Crystal, Symmetry, Case, Method, Remark, Result
amorphous In-Ga-Zn-O (In:Ga:Zn = 1:2:1), -, metal with the most spin at an O vacancy holding one H (charge 0; with one electron trapped on metals), HSE06 on r2SCAN geometries, not checked against measurements; a learned potential made the glass; this method's Ga and In couplings were 30 to 70% too small in two measured radicals; the isotropic part lacks core polarization; such forms are almost never the stable ones; some sites may ionize in a larger cell, isotropic ¹¹⁵In hyperfine coupling (mean over 10 sites where that is In) 4971 MHz; isotropic ¹¹⁵In hyperfine coupling (lowest of 10 sites where that is In) 2311 MHz; isotropic ¹¹⁵In hyperfine coupling (highest of 10 sites where that is In) 8398 MHz; scatter (1σ) of the isotropic ¹¹⁵In hyperfine coupling (over 10 sites where that is In) 2285 MHz
amorphous HfF4, -, "reaction HfH3* + F* + SiH4(g) → HfH4* + SiH3F(g) at a top Hf atom (originally bonded to 6 F), 1.39 nm² cell", ωB97M-V//r2SCAN+rVV10, not checked against measurements; includes a rearrangement of the surface; one site of one small amorphous model, reaction energy of the ligand's uptake 0.99 eV
α-W, -, "diffusion of the Ta(W)-V(W) complex, path: the lowest for long-range travel", r²SCAN, -, migration barrier 1.89 eV
Al(CH₃)₂Cl adsorbed on a NiAl(110) surface terminated by aluminum and nickel and already carrying 3.7 cyclopentadienyl ligands per square nanometer, -, 1.64 nm² cell, rev-vdW-DF2, -, longest Al-C bond length within the adsorbate 1.97 Å; Al-Cl bond length within the adsorbate 2.17 Å
a-HfO₂ on a-InGaZnO₄, -, O atom (bonded to 3 Hf at 2.04 to 2.13 Å; 2.7 Å from the defect's centre; 1.7 Å into the amorphous HfO2 from the interface) at an O vacancy with added H (charge +3; 2.7 Å into the amorphous HfO2 from the interface) in a stack, PBEsol ΔSCF on HSE06 geometries, atoms' shifts narrowly missed their lab check; one small model of the interface; includes a wider rearrangement of the stack; atoms move off their sites; the passivant doesn't stay bonded at the defect, core-level O 1s binding-energy shift (relative to the mean line inside the amorphous HfO2 without the defect) 0.75 eV; initial-state part of the O 1s shift (relative to the mean line inside the amorphous HfO2 without the defect) 0.72 eV; final-state (screening) part of the O 1s shift (relative to the mean line inside the amorphous HfO2 without the defect) 0.03 eV
Rh, Fm-3m, "randomly placed Ar atoms on Rh sites, 2.9 per 100 lattice sites", LDA on PBEsol geometries, -, density of states at the Fermi level 1.3 states/(eV atom)
elementary step IrO(chd)(ads) → Ir(chd)(ads) + O(ads) on Ir(100), -, "chd: 1,3-cyclohexadiene", harmonic transition-state theory on rev-vdW-DF2, this method missed its lab check on barriers, "log10 of the forward rate constant in s⁻¹ (200 °C) 6.4; log10 of the forward rate constant in s⁻¹ (300 °C) 7.5; log10 of the forward rate constant in s⁻¹ (400 °C) 8.3; log10 of the backward rate constant in s⁻¹ (300 °C, per site at unit coverages) 5.2"
organosilicate glass (SiCOH) with one methyl group to three Si (modelled as Si30C10O55H30), -, "reaction Si-CH3 + H2S → Si-SH + CH4 of one molecule with one Si-CH3 bond, at one 1.84 Å bond picked as typical, with the attacked Si bonded to 3 O and 1 C, and the leaving C to 3 H and 1 Si at angles of 107°, 113° and 114° to the bond", rev-vdW-DF2 on r2SCAN+rVV10 geometries, "barely checked against measurements; the glass is a bond-switching model; probably about 0.2 eV too low, to judge by coupled cluster on molecules", transition-state energy (relative to the free gas and the empty glass) 2.30 eV; activation barrier (from the molecule's lowest state beside the bond) 2.73 eV
gas-phase dissociative ionization e⁻ + MnCp(CO)(N2) → MnCp(N2) + CO⁺ + 2 e⁻, -, -, ωB97M-V//ωB97X-D3(BJ), not checked against measurements; a ground state's spin is unsure, thermochemical threshold energy at 0 K 15.17 eV
intact Al–Sn bond near the interface of amorphous Al₂O₃ on a SnO(001) substrate, -, "0.7 Å into the SnO from interface 1, total charge 0, reaction: Al-Sn + HF → Al-F + H-Sn", r2SCAN+rVV10, "one path at one site in one model; may include a change elsewhere in the stack; more than one step, with one saddle converged; the end differs between HSE06 and r2SCAN; not checked against measurements", reverse barrier 1.62 eV
zinc-blende GaP, F-43m, "Cr on Ga's site, charge -2, spin 5/2, about Td symmetry, nucleus: P with 4 Ga at 2.35 to 2.37 Å, 5.97 Å from the atom with the most spin, mean of 12 alike", HSE06, the isotropic part lacks core polarization, isotropic ³¹P hyperfine coupling a 10.2 MHz; axial ³¹P hyperfine coupling b (A∥ = a + 2b) 0.67 MHz
perovskite CaTiO3 with 2 Gd for Ca and 1 Ca vacancy in 8 formula units, -, "lowest arrangement found, stress-free, space group Pm, pseudocubic axes a ≤ b ≤ c", r2SCAN+rVV10, "this method missed its lab check; the perovskite cell's tilts and polarity may come from its cation order; the cell is polar, so this may be a frozen ferroelectric's response", soft-mode frequency along a 130 cm-1; soft-mode frequency along b 108 cm-1; soft-mode frequency along c 223 cm-1; soft-mode share of the ionic permittivity along a 0.15; soft-mode share of the ionic permittivity along b 0.17; soft-mode share of the ionic permittivity along c 0.30
"Si(111), with one OH on each top Si atom", -, "reaction O-H* + InMe3 → O-InMe2* + CH4 (first ligand exchange), 1.15 nm² cell", transition-state theory on r2SCAN+rVV10, this method missed its lab check on barriers, "log10 of the rate constant of crossing the barrier in s⁻¹ (from the adsorbed state, 300 °C) 7.9; log10 of the rate constant of crossing the barrier in s⁻¹ (from the adsorbed state, 400 °C) 8.6"
amorphous In-Ga-Zn-O (In:Ga:Zn = 1:1:2), -, "O atom (bonded to 2 In, 1 Ga and 1 Zn; 3.41 Å from the defect) at interstitial H (charge -1; as a hydroxyl; nearest metals Zn at 2.4 Å, Zn at 2.5 Å, Zn at 2.6 Å, Zn at 2.7 Å and In at 2.8 Å)", r²SCAN, "not checked against measurements; a learned potential made the glass; it may ionize in a larger cell; metals trap two of the electrons, and in HSE06 such forms are almost never as stable as charge +1; without the cell's charged background, about 0.2 eV higher per unit of positive charge; with the core hole its sign may differ", initial-state O 1s binding-energy shift (relative to its element's mean in the defect-free film) -0.19 eV; initial-state O 1s binding-energy shift (relative to the same atom without the defect) -0.04 eV
O vacancy with added F near the GeO₂/Ge(001) interface, -, 0.4 Å into the amorphous GeO2 from interface 1, r²SCAN, one site in one model; not checked against measurements, binding energy (positive if bound) relative to interstitial F 4.5 Å into the amorphous GeO2 (Fermi level at the VBM of Ge) 1.32 eV; binding energy (positive if bound) relative to interstitial F 4.5 Å into the amorphous GeO2 (Fermi level at mid-gap of Ge) 1.06 eV; binding energy (positive if bound) relative to interstitial F 4.5 Å into the amorphous GeO2 (Fermi level at the CBM of Ge) 0.82 eV
amorphous In-Ga-Zn oxide (In:Ga:Zn = 2:1:3), -, metal with the most spin at an O vacancy holding one H (charge 0; with one electron trapped on metals), HSE06 on r2SCAN geometries, not checked against measurements; a learned potential made the glass; this method's Ga and In couplings were 30 to 70% too small in two measured radicals; the isotropic part lacks core polarization; such forms are almost never the stable ones; most sites may ionize in a larger cell; some sites aren't minima in HSE06; some sites have a separate and much higher structure than the next lower charge's, isotropic ¹¹⁵In hyperfine coupling (mean over 6 sites where that is In) 3528 MHz; isotropic ¹¹⁵In hyperfine coupling (lowest of 6 sites where that is In) 1757 MHz; isotropic ¹¹⁵In hyperfine coupling (highest of 6 sites where that is In) 5491 MHz; scatter (1σ) of the isotropic ¹¹⁵In hyperfine coupling (over 6 sites where that is In) 1482 MHz
β-ZrF4(100) with one added ZrF4 unit, -, "reaction Zr(CH3COO)* + 3 F* → ZrF3(CH3COO)(g) at the added Zr atom (originally bonded to 6 F), 1.54 nm² cell", ωB97M-V//r2SCAN+rVV10, not checked against measurements, desorption energy of the etch product 2.81 eV
"F-covered monoclinic HfO₂(-111), 18.3 F atoms/nm²", -, "reaction Hf* + TMEDA(g) → Hf(TMEDA)* (TMEDA = tetramethylethylenediamine) at a top Hf atom (originally bonded to 6 F; already out on the surface, 6.3 Å from its lattice site), in a rebuilt form of the surface, 1.31 nm² cell", r2SCAN+rVV10, "not checked against measurements; the surface has many rebuilt forms, and lower ones may exist; the surface is metastable, as it has a lower form", reaction energy of the ligand's uptake -2.93 eV
(101) face of alpha-cristobalite SiO₂ with 2.4 O-bound trimethylsilyl groups and 2.4 OH groups per square nanometre, -, "Sn atom (in a molecule with no bond to the surface; bonded to 4 N) of intact adsorbed Sn(NMe2)4, coverage 0.61 per nm²", r2SCAN ΔSCF on r2SCAN+rVV10 geometries, "its lab check passed, but had no case like this; one of several forms of this termination; its calibration, in a metal, may not carry over; at best metastable, as a reacted form is lower", "core-level Sn 3d5/2 binding energy (from the vacuum level of the adsorbate-free surface, calibrated to one measured line) 491.21 eV"
amorphous indium gallium oxide with an atomic In:Ga ratio of 1:5, -, "O atom (bonded to 3 Ga; 3.91 Å from the defect) at interstitial H (charge -1; as H on metal; nearest metals Ga at 1.5 Å, In at 2.5 Å, Ga at 2.8 Å, Ga at 2.9 Å and Ga at 3.2 Å)", LAK on r2SCAN geometries, such values missed their lab check; a learned potential made the glass; usually not the lowest form at this charge, quadrupole coupling C_Q of ¹⁷O 6.07 MHz
amorphous gallium zinc oxide with an atomic Ga:Zn ratio of 1:1, -, "O atom (neighbours Ga at 1.82 Å (which has 4 O), Zn at 1.93 Å (4 O), Zn at 1.97 Å (3 O); 3.02 Å from the defect) at interstitial H (charge -1; as H on metal; nearest metals Zn at 1.6 Å, Zn at 1.8 Å, Ga at 2.8 Å, Zn at 2.9 Å and Zn at 2.9 Å)", r²SCAN, "not checked against measurements; a learned potential made the glass; usually not the lowest form at this charge; without the cell's charged background, about 0.2 eV higher per unit of positive charge; with the core hole its sign may differ", initial-state O 1s binding-energy shift (relative to its element's mean in the defect-free film) -0.51 eV; initial-state O 1s binding-energy shift (relative to the same atom without the defect) -0.97 eV
amorphous Ga-Zn oxide (Ga:Zn = 1:2), -, "O atom (bonded to 2 Ga and 1 Zn at 1.87 to 1.98 Å), defect-free, quenched sample 4", HSE06 on r2SCAN geometries, such values missed their lab check; a learned potential made the glass, quadrupole coupling C_Q of ¹⁷O 3.95 MHz
4H-CSi, -, "vanadium on the Si site neighboring Al on the Si site, in its lowest form at each charge", HSE06, not checked against measurements, lowest principal value of the elastic dipole (positive if it expands the crystal) (charge 0) 4.4 eV; middle principal value of the elastic dipole (positive if it expands the crystal) (charge 0) 9.0 eV; highest principal value of the elastic dipole (positive if it expands the crystal) (charge 0) 9.6 eV
dissociation of adsorbed CH₃NH₂ into CH₃NH* and H* on Al-terminated Ni₂Al₃(10-11), -, -, rev-vdW-DF2, this method missed its lab check, activation barrier from the adsorbed reactant 0.81 eV; energy of the transition state relative to the gas-phase reactant -0.50 eV